Crystal  Case  Method  Remark  Harmonic freq. (intensity-weighted avg.) [cm-1]
hydrogen-terminated silicon (111) with one hydrogen atom on every surface atom  band of the rock of CH3 bonded to C (mixed with the C-C stretch of CH3 bonded to C; the higher in wavenumber of 2 such; 3 modes per cell) at the reacting site after the step Si-H* + Hf(NEtMe)4 → Si-Hf(NEtMe)3* + HNEtMe, in-plane cell area of 1.2 nm²  DFT (PBEsol)  the product may have lower forms  1045
low-cristobalite SiO2(101) (NH2 coverage: 4.9 nm⁻²)  band of the rock of NH2 bonded to Hf and Si (2 modes per cell) at the reacting site after the step N-H* + Hf(NEtMe)4 → N-Hf(NEtMe)3* + HNEtMe, in-plane cell area of 1.6 nm²  rev-vdW-DF2  such values missed their lab check in r2SCAN+rVV10; one of several forms of this termination; the product may have lower forms; less sure, as it couples to atoms that were held  506